First-principles data

CoO2H [Pa-3] was studied in r2SCAN+rVV10, where its net magnetic moment equals 0.00 μB/atom.

CaEuBeO3 [C2/m] was studied in r2SCAN meta-GGA (remark: the magnetic order is undecided), where its net magnetic moment equals 1.17 μB/atom.

Within r2SCAN meta-GGA, tetragonal TiAl2Si [I-4m2] is found to have a net magnetic moment of 0.00 μB/atom.

Within DFT (PBE), orthorhombic Cs2Zn3S4 [Ibam] is found to have a net magnetic moment of 0.00 μB/atom.

Within r2SCAN+rVV10, monoclinic CrPSe3 [C2/m] is found to have a net magnetic moment of 0.65 μB/atom.

Ca2SiO3(OH)2 [Pbca] was studied in r2SCAN meta-GGA, where its net magnetic moment equals 0.00 μB/atom.

monoclinic Fe3PdAs4 [P21/m] was studied in r2SCAN meta-GGA, where its net magnetic moment equals 0.00 μB/atom.

Within r2SCAN meta-GGA, orthorhombic PbFeO(BO3) [Pnma] is found to have a net magnetic moment of 0.00 μB/atom.

PbFCl-type SrIF was studied in HSE06 hybrid DFT, where its net magnetic moment equals 0.00 μB/atom.

tetragonal Ta3Rh5B2 [P4/mbm] was studied in DFT (PBE), where its net magnetic moment equals 0.00 μB/atom.

Within optB86b-vdW, hexagonal Tl2ThF6 [P-62m] is found to have a net magnetic moment of 0.00 μB/atom.

Within r2SCAN meta-GGA, Na2RuF6 [P-31m] is found to have a net magnetic moment of 0.00 μB/atom.